crystal  space group  case  functional  remark  result
Sc₂Ni₂BiSb  R3m, no. 160  -  PET-OMat-S (machine-learned potential)  -  bulk elastic modulus 96 GPa
LaZrGe  P4/nmm, no. 129  neutral native La interstitial (Laᵢ), vs. pure elements, 24 atoms/cell  hybrid DFT (HSE06)  doubtful: it includes the strain energy of another functional's geometry  formation enthalpy 1.88 eV
TaWMo₂N₄  C2, no. 5  neutral Ta-on-Mo antisite defect (TaMo) (site 2 of 2), simulation box of 24 atoms  HSEsol  -  average DOS within approximately ±0.4 eV of the Fermi level 0.393 states/eV per atom
LaRuCoB₂  I-4m2, no. 119  -  r2SCAN-L  -  average DOS within approximately ±0.4 eV of the Fermi level 0.465 states/eV per atom
Hf₂SnSe₄Te₂  P3m1, no. 156  La-for-Hf substitution (LaHf) (next to 6 Se), 1 out of 8  optPBE-vdW  -  average DOS within approximately ±0.4 eV of the Fermi level 0.273 states/eV per atom
In₂Se (indium(I) selenide)  P-3m1, no. 164  (10-10) facet, 10.5 Å thick  DFT (r2SCAN)  -  γ_surf 0.23 J/m^2
LaCuIn₂(110) surface  Cmcm, no. 63  8.3 Å thick  DFT (r2SCAN)  -  vacuum work function 4.11 eV
Zr4N5  -  (100) film, about 11 Å thick, with O for the outermost N  SOGGA  -  average DOS within approximately ±0.2 eV of the Fermi level 0.216 states/eV per atom
VWRu(100) surface  P4/nmm, no. 129  4.5 Å thick  rev-vdW-DF2  -  magnetic moment per atom 0.15 μB per atom
VW₄Ge₂Si₈  Fmm2, no. 42  neutral W-site vacancy (v_W) (next to 1 Ge and 9 Si), simulation box of 45 atoms  r2SCAN+SOC  -  average DOS within approximately ±0.4 eV of the Fermi level 0.249 states/eV per atom
Zn₃SSe₂(100) surface  I-4m2, no. 119  3.9 Å thick  HISS+SOC  -  electron affinity (EA) 2.87 eV
ScPdCu  Cmcm  -  MACE-MPA-0 (machine-learned potential)  without LO-TO splitting  highest optical phonon frequency at Γ 205 cm^-1